Computed values

trigonal In2AlAs2Sb in P3m1, no. 156
functional: MACE-MPA-0 (machine-learned potential)
elastic stiffness constant C44: 17.76 GPa
Poisson's ratio from the Hill-averaged bulk and shear moduli: 0.317
H_V (empirical estimate): 3.073 GPa
speed of sound (longitudinal, polycrystalline): 3.920 km s⁻¹
transverse elastic wave velocity in the polycrystal: 2.030 km s⁻¹
θ_D from elastic constants: 218.7 K

Mg3CdZn2O6 in P3m1
functional: SevenNet-l3i5 (machine-learned potential)
elastic stiffness constant C44: 32.34 GPa
Poisson's ratio from the Hill-averaged bulk and shear moduli: 0.358
speed of sound (longitudinal, polycrystalline): 6.076 km s⁻¹
transverse elastic wave velocity in the polycrystal: 2.858 km s⁻¹
θ_D from elastic constants: 406.8 K

rhombohedral Ti3Mo4 in R-3m, no. 166
functional: EAM (force field)
elastic stiffness constant C44: 77.76 GPa
Poisson's ratio from the Hill-averaged bulk and shear moduli: 0.290
speed of sound (longitudinal, polycrystalline): 6.192 km s⁻¹
transverse elastic wave velocity in the polycrystal: 3.368 km s⁻¹
θ_D from elastic constants: 440.9 K

WMnMoAl in F-43m
functional: HSE06
elastic stiffness constant C44: 132.0 GPa
highest spin moment of any atom: 4.064 μB
Poisson's ratio from the Hill-averaged bulk and shear moduli: 0.325
speed of sound (longitudinal, polycrystalline): 5.426 km s⁻¹
transverse elastic wave velocity in the polycrystal: 2.764 km s⁻¹
θ_D from elastic constants: 372.1 K

CdIn2SnAs4 in I-42m
functional: rev-vdW-DF2
elastic stiffness constant C44: 30.37 GPa
Poisson's ratio from the Hill-averaged bulk and shear moduli: 0.297
speed of sound (longitudinal, polycrystalline): 3.838 km s⁻¹
transverse elastic wave velocity in the polycrystal: 2.061 km s⁻¹
θ_D from elastic constants: 221.3 K

cubic MgYInCu in F-43m, no. 216
functional: PBEsol
elastic stiffness constant C44: 40.11 GPa
Drude plasma energy ħω_p averaged over directions: 5.169 eV
directionally averaged resistivity–mean free path product: 14.56 10⁻¹⁶ Ω m²
Poisson's ratio from the Hill-averaged bulk and shear moduli: 0.319
speed of sound (longitudinal, polycrystalline): 4.224 km s⁻¹
transverse elastic wave velocity in the polycrystal: 2.176 km s⁻¹

rhombohedral Tl2Ga2AlSb5 in R3m, no. 160
functional: PET-OMAD-S (machine-learned potential)
elastic stiffness constant C44: 16.10 GPa
Poisson's ratio from the Hill-averaged bulk and shear moduli: 0.310
speed of sound (longitudinal, polycrystalline): 3.317 km s⁻¹
transverse elastic wave velocity in the polycrystal: 1.740 km s⁻¹
θ_D from elastic constants: 183.0 K

rhombohedral SrMg2P2O8 in R-3, no. 148
functional: SevenNet-0 (machine-learned potential)
elastic stiffness constant C44: 37.64 GPa
Poisson's ratio from the Hill-averaged bulk and shear moduli: 0.228
speed of sound (longitudinal, polycrystalline): 5.955 km s⁻¹
transverse elastic wave velocity in the polycrystal: 3.534 km s⁻¹
θ_D from elastic constants: 511.5 K

hexagonal Ti2NbGe3 in P-6m2, no. 187
functional: MACE-MPA-0 (machine-learned potential)
elastic stiffness constant C44: 93.06 GPa
Poisson's ratio from the Hill-averaged bulk and shear moduli: 0.373
speed of sound (longitudinal, polycrystalline): 5.191 km s⁻¹
transverse elastic wave velocity in the polycrystal: 2.338 km s⁻¹
θ_D from elastic constants: 308.8 K

trirutile ZnTa2O6
functional: SevenNet-0 (machine-learned potential)
elastic stiffness constant C44: 69.85 GPa
Poisson's ratio from the Hill-averaged bulk and shear moduli: 0.320
speed of sound (longitudinal, polycrystalline): 5.871 km s⁻¹
transverse elastic wave velocity in the polycrystal: 3.023 km s⁻¹
θ_D from elastic constants: 442.0 K

tetragonal TiNb2Si2 in P4/mbm, no. 127
functional: PET-OMat-S (machine-learned potential)
elastic stiffness constant C44: 127.8 GPa
Poisson's ratio from the Hill-averaged bulk and shear moduli: 0.236
speed of sound (longitudinal, polycrystalline): 7.266 km s⁻¹
transverse elastic wave velocity in the polycrystal: 4.271 km s⁻¹
θ_D from elastic constants: 562.1 K

Ag2HgSnTe4 in I-42m
functional: PBEsol
elastic stiffness constant C44: 19.48 GPa
Poisson's ratio from the Hill-averaged bulk and shear moduli: 0.366
speed of sound (longitudinal, polycrystalline): 3.079 km s⁻¹
transverse elastic wave velocity in the polycrystal: 1.414 km s⁻¹
θ_D from elastic constants: 148.1 K

trigonal Pt9Al2Sn in P-3m1, no. 164
functional: PET-OMat-S (machine-learned potential)
elastic stiffness constant C44: 63.08 GPa
Poisson's ratio from the Hill-averaged bulk and shear moduli: 0.342
speed of sound (longitudinal, polycrystalline): 4.174 km s⁻¹
transverse elastic wave velocity in the polycrystal: 2.047 km s⁻¹
θ_D from elastic constants: 273.9 K

tetragonal MoInO4 in I4_1md, no. 109
functional: PET-OMat-S (machine-learned potential)
elastic stiffness constant C44: 73.31 GPa
frequency of the highest optical mode at Γ in the computed cell: 760.2 cm⁻¹
Poisson's ratio from the Hill-averaged bulk and shear moduli: 0.327
speed of sound (longitudinal, polycrystalline): 6.601 km s⁻¹
transverse elastic wave velocity in the polycrystal: 3.344 km s⁻¹
θ_D from elastic constants: 481.3 K

cubic MnNb in Pm-3m, no. 221
functional: LDA
elastic stiffness constant C44: 62.60 GPa
Poisson's ratio from the Hill-averaged bulk and shear moduli: 0.337
speed of sound (longitudinal, polycrystalline): 6.523 km s⁻¹
transverse elastic wave velocity in the polycrystal: 3.232 km s⁻¹
θ_D from elastic constants: 451.3 K

tetragonal Zn4CdS3Se2 in I4mm, no. 107
functional: SevenNet-0 (machine-learned potential)
elastic stiffness constant C44: 20.65 GPa
Poisson's ratio from the Hill-averaged bulk and shear moduli: 0.360
speed of sound (longitudinal, polycrystalline): 4.128 km s⁻¹
transverse elastic wave velocity in the polycrystal: 1.933 km s⁻¹
θ_D from elastic constants: 238.6 K